Computed values

## Mg2Rb3I2Br5 (space group I4/mmm, No. 139)
r2SCAN+rVV10 shifted to the HSE06 gap results
long-wavelength index of refraction: 1.80
optical dielectric constant: 3.25
index of refraction at 589 nm: 1.84
static electronic birefringence: 0.020
optical anisotropy Δn (589 nm): 0.024
V-number: 30

## Cu2YHoO4 (space group P-3m1, No. 164)
r2SCAN meta-GGA results
electron eff. mass (ab plane): 0.78 m_e
me*[001]: 0.87 m_e